{"formula": "CoNi12Al3", "sg": "P4/mmm", "xc": "r²SCAN", "mean Bader atomic volume of cobalt [Å3]": 10.3, "mean Bader atomic volume of nickel [Å3]": 12.4, "mean Bader atomic volume of aluminum [Å3]": 5.0}
{"formula": "ordered Cs1.5Na0.5ZnH4", "sg": "P-3m1", "xc": "HSE06", "calculated electronic band gap [eV]": 4.80}
{"formula": "BaMn4O8", "sg": "I4/m", "xc": "r²SCAN", "mean atomic spin moment of manganese including its induced spin density [Bohr magnetons]": 3.49}
{"formula": "Ge2 K1 Se4", "sg": "Cm", "xc": "r2SCAN+rVV10", "nearest-neighbour Ge–Se distance [Å]": 2.29, "nearest-neighbour K–Se distance [Å]": 3.21}
{"formula": "cuprosklodowskite (CuU2Si2O10(OH)2·6H2O)", "xc": "r2SCAN+U", "magnetic moment at the Cu site [Bohr magnetons]": 0.77}
{"formula": "TaNbAu2", "sg": "Pmma", "xc": "r²SCAN", "g(E_F) [per eV per atom]": 0.65}
{"formula": "Au1 Cl3 Rb4", "sg": "Cmmm", "xc": "r2SCAN+rVV10", "conduction-band effective mass along c [m_0]": 0.40, "electron effective mass along the b axis [m_0]": 1.9, "electron effective mass along a [m_0]": 2.3}
{"formula": "B4 Ta1 Ti1", "sg": "Immm", "xc": "r²SCAN", "Ti-3d N(E_F) per eV per Ti atom": 0.63, "Ta-5d N(E_F) per eV per Ta atom": 0.44, "B-2p N(E_F) per eV per B atom": 0.066}
{"formula": "VMnFe", "sg": "P3m1", "xc": "r²SCAN", "V-3d N(E_F) per eV per V atom": 0.32, "Mn-3d N(E_F) per eV per Mn atom": 0.28, "Fe-3d N(E_F) per eV per Fe atom": 0.34}
{"formula": "Ga9 Sc2 Ti1", "sg": "P4/mmm", "xc": "r²SCAN", "magnitude of the Ti quadrupole coupling constant [MHz]": 5.77, "Ti NQR frequency ν_NQR (highest line) [MHz]": 1.24}
{"formula": "Ag1 La6 Sn1", "sg": "I4/mmm", "xc": "r²SCAN", "450 nm reflectance [%]": 61, "550 nm reflectance [%]": 66, "633 nm reflectance [%]": 66, "650 nm reflectance [%]": 66}
{"formula": "Ag5 Au5 Zn2", "sg": "C2/m", "xc": "r²SCAN", "4d-projected electron count per Ag site in the occupied bands": 9.9, "mean energy of the filled silver 4d states measured from the Fermi level [eV]": -4.81, "5d-projected electron count per Au site in the occupied bands": 9.8, "mean energy of the filled gold 5d states measured from the Fermi level [eV]": -4.57, "3d-projected electron count per Zn site in the occupied bands": 10, "mean energy of the filled zinc 3d states measured from the Fermi level [eV]": -7.78}